GaN$_{4}$Sc$_{2}$Y (Cmmm, orthorhombic), under biaxial strain of -1.6% in the (001) plane
functional: WC
theoretical energy band gap: 0.34 eV